{"formula": "KSr₂NpCl₈", "sg": "#47", "xc": "r2SCAN+rVV10", "size of the spin moment per neptunium atom with spin-orbit interaction included [μB]": 3.62, "net spin magnetic moment including spin–orbit interaction [μB per formula unit]": 3.88}
{"formula": "Bi₂CoSnO₆", "sg": "#14", "xc": "r2SCAN+U", "size of the spin moment per cobalt atom with spin-orbit interaction included [μB]": 2.62}
{"formula": "Ca₂CoWO₆", "sg": "#12", "xc": "r2SCAN+U", "size of the spin moment per cobalt atom with spin-orbit interaction included [μB]": 2.60}
{"formula": "BaAgCmTe₃", "sg": "#63", "xc": "r2SCAN+rVV10", "abs(m_s) on Cm (SOC) [μB]": 6.67}
{"formula": "KNa₂PuI₆", "sg": "#146", "xc": "r2SCAN+U", "size of the spin moment per plutonium atom with spin-orbit interaction included [μB]": 4.76, "net spin magnetic moment including spin–orbit interaction [μB per formula unit]": 4.86}
{"formula": "MnRhIrO₆", "sg": "#163", "xc": "r2SCAN+U", "size of the spin moment per manganese atom with spin-orbit interaction included [μB]": 3.69, "size of the spin moment per rhodium atom with spin-orbit interaction included [μB]": 0.45, "size of the spin moment per iridium atom with spin-orbit interaction included [μB]": 0.75, "size of the spin moment per oxygen atom with spin-orbit interaction included [μB]": 0.22, "net spin magnetic moment including spin–orbit interaction [μB per formula unit]": 1.17}
{"formula": "CuReF₆", "sg": "#9", "xc": "DFT-r2SCAN", "size of the spin moment per copper atom with spin-orbit interaction included [μB]": 0.61, "size of the spin moment per rhenium atom with spin-orbit interaction included [μB]": 1.27, "net spin magnetic moment including spin–orbit interaction [μB per formula unit]": 1.94}
{"formula": "Pd₆PtZn", "sg": "#123", "xc": "DFT-r2SCAN", "size of the spin moment per platinum atom with spin-orbit interaction included [μB]": 0.00, "net spin magnetic moment including spin–orbit interaction [μB per formula unit]": 0.00}
{"formula": "leningradite (PbCu₃V₂O₈Cl₂)", "xc": "r2SCAN+U", "size of the spin moment per copper atom with spin-orbit interaction included [μB]": 0.71}
{"formula": "Cd₂AuPuO₆", "sg": "#12", "xc": "r2SCAN+U", "size of the spin moment per plutonium atom with spin-orbit interaction included [μB]": 2.46, "net spin magnetic moment including spin–orbit interaction [μB per formula unit]": 2.87}
{"formula": "SrUI₆", "sg": "#15", "xc": "r2SCAN+rVV10", "size of the spin moment per uranium atom with spin-orbit interaction included [μB]": 1.93, "net spin magnetic moment including spin–orbit interaction [μB per formula unit]": 1.92}
{"formula": "V₄Ir₅Ga", "sg": "#123", "xc": "DFT-r2SCAN", "size of the spin moment per vanadium atom with spin-orbit interaction included [μB]": 0.70}
{"formula": "Ag₂NpO₄", "sg": "#12", "xc": "DFT-r2SCAN", "size of the spin moment per neptunium atom with spin-orbit interaction included [μB]": 0.85}
{"formula": "Ba₃CePu₂O₉", "sg": "#164", "xc": "DFT-r2SCAN", "size of the spin moment per plutonium atom with spin-orbit interaction included [μB]": 3.31}
{"formula": "Tl₃Mn₂SnBr₉", "sg": "#164", "xc": "r2SCAN+U+rVV10", "size of the spin moment per manganese atom with spin-orbit interaction included [μB]": 4.46}
{"formula": "AgCrSnSe₃", "sg": "#63", "xc": "DFT-r2SCAN", "size of the spin moment per chromium atom with spin-orbit interaction included [μB]": 2.94}